Simulation summary

Formula & Case & Functional & Remark & Result \\
\hline
restructured pre-fluorinated w-ZnO(10-10) carrying F, after O-to-F exchange of 1.5 O nm⁻² at 2 F per O removed & reaction O(surface) + 2 HF(g) → 2 F(surface) + H2O(g), 1.34 nm² surface cell & RPBE//r2SCAN+rVV10 & not checked against measurements; a rebuilt layer, which a real surface needn't reach & average reaction energy from zero to this coverage -0.99 eV; mean energy of reaction for raising the coverage from 0.7 per nm² to this value -1.36 eV \\
initially bare Cu(110), after adsorbing 11.2 H per nm² & reaction 1/2 H2(g) → H(surface), 0.72 nm² cell & r2SCAN+rVV10 & this method missed its lab check & average reaction energy from zero to this coverage -0.31 eV; mean energy of reaction for raising the coverage from 8.4 per nm² to this value -0.34 eV \\
initially bare CoSi2(111), ending in a Si-Co-Si trilayer, after adsorbing 3.6 F per nm² & reaction F(g) → F(surface), 1.10 nm² surface cell & RPBE//r2SCAN+rVV10 & not checked against measurements & average reaction energy from zero to this coverage -4.50 eV \\
hydroxylated monoclinic ZrO2(-111) surface bearing 4.5 bridging OH/nm², after 4.5 OH/nm² were substituted by F & reaction OH(surface) + 1/2 F2(g) → F(surface) + 1/2 O2(g) + 1/2 H2(g), 1.33 nm² surface cell & RPBE//r2SCAN+rVV10 & not checked against measurements & average reaction energy from zero to this coverage -0.89 eV \\
initially unpassivated, dimerized silicon (100) in the buckled p(2×2) structure, after adsorbing 1.7 fluorine atoms per nm² & reaction HF(g) → F(surface) + 1/2 H2(g), 1.18 nm² surface cell & r2SCAN+rVV10 & this method missed its lab check on metals & average reaction energy from zero to this coverage -2.05 eV \\
initially bare NiAl(110), after adsorbing 8.7 S per nm² & reaction S(g) → S(surface), 0.92 nm² cell & rev-vdW-DF2//r2SCAN+rVV10 & r2SCAN+rVV10 missed its lab check; a rebuilt layer, which a real surface needn't reach & average reaction energy from zero to this coverage -4.57 eV \\
α-quartz SiO2(0001) with 9.7 geminal silanols per nm², after replacing 6.3 OH per nm² by Cl & reaction OH(surface) + HCl(g) → Cl(surface) + H2O(g), 1.44 nm² surface cell & HSE06//r2SCAN+rVV10 & not checked against measurements & average reaction energy from zero to this coverage 0.48 eV; mean energy of reaction for raising the coverage from 3.5 per nm² to this value 0.48 eV \\
initially bare Si0.5Ge0.5(100), with buckled dimers (p(2×2)), after adsorbing 0.8 HF per nm² & reaction HF(g) → HF(surface, split or whole), 1.23 nm² surface cell & rev-vdW-DF2//r2SCAN+rVV10 & r2SCAN+rVV10 missed its lab check on metals; one random arrangement of the alloy & average reaction energy from zero to this coverage -2.23 eV \\
initially bare Rh(100), after adsorbing 13.9 O per nm² & reaction H2O(g) → O(surface) + H2(g), 1.15 nm² cell & r2SCAN+rVV10 & this method missed its lab check; a rebuilt layer, which a real surface needn't reach; its electronic state is in doubt & average reaction energy from zero to this coverage 0.69 eV \\
initially unpassivated, dimerized germanium (100) in the buckled p(2×2) structure, after adsorbing 12.5 oxygen atoms per nm² & reaction O(g) → O(surface), 1.28 nm² surface cell & RPBE//r2SCAN+rVV10 & r2SCAN+rVV10 missed its lab check on metals; a rebuilt layer, which a real surface needn't reach & average reaction energy from zero to this coverage -5.21 eV \\
0.25 ML O(hcp)-(2×2)/Ru(0001) + 15.9 F(ads) per nm² & reaction 1/2 F2(g) → F(surface), 1.01 nm² surface cell & rev-vdW-DF2//r2SCAN+rVV10 & r2SCAN+rVV10 missed its lab check; a rebuilt layer, which a real surface needn't reach & average reaction energy from zero to this coverage -2.36 eV; mean energy of reaction for raising the coverage from 11.9 per nm² to this value -1.70 eV \\
initially bare Al(110), after adsorbing 1.1 S per nm² & reaction 1/2 S2(g) → S(surface), 0.90 nm² cell & rev-vdW-DF2//r2SCAN+rVV10 & r2SCAN+rVV10 missed its lab check & average reaction energy from zero to this coverage -2.44 eV \\
TiN(100) surface carrying 2.8 adsorbed fluorine atoms per nm², with no adsorbates beforehand & reaction F(g) → F(surface), 0.71 nm² surface cell & r2SCAN+rVV10 & not checked against measurements & average reaction energy from zero to this coverage -5.48 eV \\
Pt(111) slab, initially bare, with Cl surface coverage of 3.7 atoms per square nanometre & reaction Cl(g) → Cl(surface), 0.80 nm² surface cell & RPBE//r2SCAN+rVV10 & r2SCAN+rVV10 missed its lab check; r2SCAN+rVV10's magnetism here may be an artefact & average reaction energy from zero to this coverage -2.21 eV \\
reorganized amorphous Al2O3 surface with OH termination after HF adsorption to a coverage of 3.6 nm⁻² & reaction HF(g) → HF(surface, split or whole), 1.11 nm² surface cell & RPBE//r2SCAN+rVV10 & not checked against measurements; a rebuilt layer, which a real surface needn't reach; one patch of a glass that a learned potential made & average reaction energy from zero to this coverage -1.02 eV; mean energy of reaction for raising the coverage from 1.8 per nm² to this value -0.88 eV \\
initially bare m-HfO2(-111) after substitution of 6.9 O/nm² by 2 Br per O removed & reaction O(surface) + 2 HBr(g) → 2 Br(surface) + H2O(g), 1.31 nm² surface cell & HSE06//r2SCAN+rVV10 & not checked against measurements; a rebuilt layer, which a real surface needn't reach & average reaction energy from zero to this coverage -0.39 eV; mean energy of reaction for raising the coverage from 5.3 per nm² to this value 0.57 eV \\
2D monolayer MoS2 with substituted S sites at an areal density of 2.9 nm⁻² (2 O per site) & reaction S(surface) + O2(g) → 2 O(surface) + 1/2 S2(g), 1.40 nm² surface cell & HSE06//r2SCAN+rVV10 & not checked against measurements; a rebuilt layer, which a real surface needn't reach; this coverage is unstable against its neighbours, or a lower structure was missed & average reaction energy from zero to this coverage -0.61 eV \\
structurally rearranged OH-functionalized amorphous InGaZnO4 surface following OH-to-F ligand exchange at 1.7 nm⁻² & reaction OH(surface) + HF(g) → F(surface) + H2O(g), 1.16 nm² surface cell & HSE06//r2SCAN+rVV10 & not checked against measurements; one patch of a glass that a learned potential made & average reaction energy from zero to this coverage -0.42 eV; mean energy of reaction for raising the coverage from 0.9 per nm² to this value -0.39 eV \\
Ir(100) slab, initially bare, with H surface coverage of 3.4 atoms per square nanometre & reaction 1/2 H2(g) → H(surface), 1.18 nm² surface cell & rev-vdW-DF2//r2SCAN+rVV10 & r2SCAN+rVV10 missed its lab check & average reaction energy from zero to this coverage -0.66 eV; mean energy of reaction for raising the coverage from 0.9 per nm² to this value -0.67 eV \\
RuAl(110) surface carrying 4.0 adsorbed oxygen atoms per nm², with no adsorbates beforehand & reaction 1/2 O2(g) → O(surface), 1.00 nm² surface cell & RPBE//r2SCAN+rVV10 & r2SCAN+rVV10 missed its lab check; r2SCAN+rVV10's magnetism here may be an artefact; this coverage is unstable against its neighbours, or a lower structure was missed & average reaction energy from zero to this coverage -2.61 eV; mean energy of reaction for raising the coverage from 1.0 per nm² to this value -2.62 eV \\
initially bare AlN(10-10) surface at HF coverage of 4.3 nm⁻² & reaction HF(g) → HF(surface, split or whole), 0.93 nm² surface cell & HSE06//r2SCAN+rVV10 & not checked against measurements & average reaction energy from zero to this coverage -3.58 eV; mean energy of reaction for raising the coverage from 3.2 per nm² to this value -3.68 eV \\
initially bare bixbyite In2O3(111) surface at an adsorbed HCl coverage of 6.8 nm⁻² & reaction HCl(g) → HCl(surface, split or whole), 1.78 nm² surface cell & RPA@PBEsol//r2SCAN+rVV10 & not checked against measurements; a rebuilt layer, which a real surface needn't reach & average reaction energy from zero to this coverage -1.38 eV \\
InP(110) surface carrying 12.2 adsorbed chlorine atoms per nm², with no adsorbates beforehand & reaction HCl(g) → Cl(surface) + 1/2 H2(g), 1.47 nm² surface cell & r2SCAN+rVV10 & this method missed its lab check on metals; a rebuilt layer, which a real surface needn't reach & average reaction energy from zero to this coverage -0.80 eV \\
β-Si3N4(0001) carrying OH at 6.0 per nm² and NH at 6.0 per nm², with 4.0 OH per nm² converted to F & reaction OH(surface) + HF(g) → F(surface) + H2O(g), 1.50 nm² surface cell & rev-vdW-DF2//r2SCAN+rVV10 & not checked against measurements; the starting surface has a lower form & average reaction energy from zero to this coverage -0.35 eV; mean energy of reaction for raising the coverage from 2.0 per nm² to this value -0.34 eV \\